Q: What does r²SCAN give for In3ZnSr6 in P2_1/m, No. 11?
A: The worst-axis ρ0λ is 124 ×10⁻¹⁶ Ω m².

Q: What does r2SCAN+U+rVV10 shifted to the HSE06 gap give for Sn2CrF6 in P-1, No. 2?
A: The refractive index extrapolated to infinite wavelength is 1.79, the ε∞ is 3.20, the RI at 589 nm is 1.84, the static electronic birefringence is 0.137, the refractive-index anisotropy at 589 nm is 0.166 and the Abbe number is 22.

Q: What does r2SCAN+rVV10 give for YTe in P6_3/mmc, No. 194?
A: The net magnetic moment μ is 0.00 Bohr magnetons per atom.

Q: What does r²SCAN give for Al2RaSi2O8 in P-3, No. 147?
A: The Bader volume averaged over Ra sites is 29.3 Å³, the Bader volume averaged over Al sites is 3.5 Å³, the Bader volume averaged over Si sites is 2.8 Å³ and the Bader volume averaged over O sites is 18.0 Å³.

Task: estimate the r²SCAN result for Bi2In8Ag in C2/m, No. 12.
Answer: interband imaginary permittivity ε″ at 0.5 eV 164, interband imaginary permittivity ε″ at 0.75 eV 115, interband imaginary permittivity ε″ at 1 eV 73, interband imaginary permittivity ε″ at 1.25 eV 52, interband imaginary permittivity ε″ at 1.5 eV 44 and interband imaginary permittivity ε″ at 2 eV 25

Task: estimate the r2SCAN+rVV10 result for Ce3Tl4S8 in R-3m, No. 166.
Answer: formation enthalpy -1.31 eV per atom

Q: What does r2SCAN+rVV10 shifted to the HSE06 gap give for C8H10O3 in P-1, No. 2?
A: The refractive index for 589 nm light polarised at an angle of 46° to the a-axis is 1.51, the real part of the refractive index at 589 nm with the electric field 49° off the b axis is 1.75 and the real part of the refractive index at 589 nm with the electric field 52° off the b axis is 1.76.

Task: estimate the r2SCAN+rVV10 shifted to the HSE06 gap result for ScTl2SbTe4 in P2/m, No. 10.
Answer: calculated absorption onset relative to the band gap 1.14 eV, direct absorption edge (α = 10 μm⁻¹) 1.79 eV, direct optical absorption coefficient α at λ = 589 nm 40 per μm and ideal solar cell efficiency η (thickness L = 0.5 μm, direct absorption) 4.2 %

Q: What does r2SCAN+rVV10 give for VBa2Se4 in P2_1/m, No. 11?
A: The occupation n_5p per Ba atom is 6.0, the occupied Ba 5p band center relative to the valence band maximum is -13.49 eV, the occupation n_3d per V atom is 3.7, the occupied V 3d band center relative to the valence band maximum is -2.66 eV, the occupation n_4p per Se atom is 5.0 and the occupied Se 4p band center relative to the valence band maximum is -2.84 eV.

Task: estimate the r²SCAN result for AlAuCu4 in C2/m, No. 12.
Answer: unscreened free-electron (Drude) plasma energy 8.20 eV, minimum unscreened ħω_p over polarizations 8.14 eV, plasmonic FOM (−Re ε/Im ε) at 633 nm 2.8, αs (opaque sample) 21 %, visible light transmission (VLT) through a 10 nm film 48 % and bandwidth of hyperbolic dispersion 0.00 eV

Q: What does r2SCAN+rVV10 give for C13H22N2O2 in P-1, No. 2?
A: The occupation n_2p per N atom is 3.7 and the occupied N 2p band center relative to the valence band maximum is -4.88 eV.

Q: What does r2SCAN+rVV10 give for InRb2Cs3I6 in C2/m, No. 12?
A: The occupation n_5p per In atom is 0.9, the occupation n_5p per I atom is 5.7 and the occupied I 5p band center relative to the valence band maximum is -1.37 eV.

Q: What does r2SCAN+rVV10 give for AuKCl2 in R-3m, No. 166?
A: The Vzz at the K nucleus is -0.114 ×10²¹ V/m², the EFG asymmetry (K) is 0.01, the absolute value of the nuclear quadrupole coupling constant of potassium is 0.166 MHz, the frequency of the uppermost K NQR line is 0.083 MHz, the Vzz at the Cl nucleus is 18.2 ×10²¹ V/m² and the EFG asymmetry (Cl) is 0.00.

Task: estimate the r2SCAN+rVV10 result for ScGdBa3S6 in R-3c, No. 167.
Answer: effective mass of holes in the a–b plane 2.9 m_e and c-axis hole mass mh,c 1.8 m_e

Q: What does r2SCAN+U shifted to the HSE06 gap give for MnGeTeO6 in P312?
A: The refractive index at 589 nm (E ⊥ c) is 1.97 and the index of refraction along c at a wavelength of 589 nm is 1.90.

Task: estimate the r2SCAN+rVV10 shifted to the HSE06 gap result for HfNp2K2Se6 in C2/m, No. 12.
Answer: refractive index at 589 nm normal to the ab plane 2.34, b-axis refractive index at 589 nm 3.08 and refractive index for 589 nm light polarised parallel to the a-axis 3.10

Q: What does r²SCAN give for Sn2Rh2Mg in P4/mbm, No. 127?
A: The ε1 at 633 nm is 2.5 and the ε2 at 633 nm is 18.

Task: estimate the GW (G0W0@r2SCAN) result for K2YNb5O15 in Cmmm.
Answer: calculated Eg^dir 3.95 eV, renormalisation factor Z at the valence-band maximum 0.73, renormalisation factor Z at the conduction-band minimum 0.78, calculated SOC-corrected band gap 3.19 eV and calculated lowest direct bandgap including spin-orbit interaction 3.94 eV

Q: What does r²SCAN give for Pd3Mg2 in C2/m, No. 12?
A: The interband imaginary permittivity ε″ at 3 eV is 8.6 and the interband imaginary permittivity ε″ at 5 eV is 4.6.

Q: What does r2SCAN+rVV10 give for Na2Rb2P2Se6 in C2/m, No. 12?
A: The energy above the ground-state hull is 14 meV/atom, the cohesive energy is 3.17 eV per atom and the calculated density is 3.49 g/cm³.

Q: What does r2SCAN+rVV10 give for ScBr3 in R-3?
A: The occupation n_3d per Sc atom is 1.5, the occupation n_4p per Br atom is 5.4 and the occupied Br 4p band center relative to the valence band maximum is -1.53 eV.

Q: What does GW (G0W0@r2SCAN) give for CaSr2O3 in P-3m1, No. 164?
A: The calculated band gap is 5.78 eV.

Task: estimate the r²SCAN result for Pt9CrHf2 in P4/mmm, No. 123.
Answer: dNN(Hf–Pt) 2.78 angstrom, dNN(Cr–Pt) 2.79 angstrom and minimum Pt–Pt interatomic distance 2.79 angstrom

Task: estimate the r²SCAN result for Co3Pt4Cu in P4/mmm.
Answer: dNN(Co–Pt) 2.62 angstrom and dNN(Pt–Cu) 2.66 angstrom